ordered CuAlTe0.75Se0.25S [P1] / DFT-HSE06 / calculated energy gap: 2.19 eV
LaRh3In4 [Im-3m] / DFT-PBEsol / average volume per atom: 19.5 Å3/atom
Se1 V2 [P4/nmm] / rVV10 / average volume per atom: 16.4 Å3/atom
ordered In0.25Al0.75P0.25As0.75 [P3m1], neutral hydrogen in an interstitial position (H_i), calculated in a cell of 48 atoms / HISS / calculated width of the largest electronic gap close to EF: 0.851 eV / calculated energy gap between occupied and unoccupied states: 0.815 eV / net spin magnetization integrated over the cell: 1 Bohr magnetons / maximum local spin moment: 0.080 Bohr magnetons
Cr2 P4 Rh1 Ru1 [Pm] / MACE-MPA-0 (machine-learned potential) (remark: not the ground state) / bulk modulus B: 156 GPa
CuGa2PS2 [I-4m2] / DD-RSH-CAM / calculated energy gap: 1.97 eV
Pt3CuAl2 [P4/mmm], (110) surface, 6.0 Å film / r2SCAN+SOC (remark: doubtful: it includes the strain energy of another functional's geometry) / specific surface energy: 1.74 J m⁻²
Au1 Bi1 Se3 Sr1 [P2_1/m], neutral strontium antisite on the bismuth site (Sr_Bi), 24-atom cell, μi = μi(pure element) / rev-vdW-DF2 (remark: doubtful: it includes the strain energy of another functional's geometry) / E_f: -2.52 eV
Cl9 Cs5 Nb2 S4 [Immm], titanium on the niobium site (Ti_Nb), 1 of 4 replaced / DFT-HSE06 / ΔE_sub: -0.27 eV
nickel trialuminide [Pmmm], zinc on the nickel site (Zn_Ni), 1 of 8 replaced / PET-OMat-S (machine-learned potential) / ΔE_sub: 1.41 eV
Au4 Ti1 [C2/m], lithium on the titanium site (Li_Ti), 1 of 6 replaced / DFT-PBEsol / ΔE_sub: -0.18 eV
ordered In1.5Ga0.5NAs (010) [Cm], t_film = 5.7 Å / DFT-PBEsol / ionization energy: 5.10 eV
Hf3NbC2Si2 [P3m1], neutral Hf-on-Nb antisite, 32-atom cell, from the pure elements / DFT (LDA) (remark: doubtful: it includes the strain energy of another functional's geometry) / E_f: -0.63 eV
Al3 V1 Zr2 [R-3m] / PBEsol+DMFT / maximum dynamically screened moment of a d shell in the paramagnetic state: 0.923 Bohr magnetons / largest instantaneous d-shell magnetic moment: 2.139 Bohr magnetons
Cd1 O3 Sr2 [Imm2], zinc on the cadmium site (Zn_Cd), 1 of 5 replaced / optB88-vdW / calculated width of the largest electronic gap close to EF: 1.586 eV / calculated energy gap between occupied and unoccupied states: 1.586 eV
Ag1 Au1 Cu4 Y6 [I4/mmm] / DFT-r2SCAN / mass per unit volume: 6.983 g/cm^3 / nearest-neighbor distance averaged over all atoms: 3.015 angstrom / lattice parameter along the a axis: 4.969 angstrom / lattice parameter c: 21.04 angstrom / average distance from Au to its 8 nearest neighbors: 3.097 angstrom / average distance from Ag to its 8 nearest neighbors: 3.097 angstrom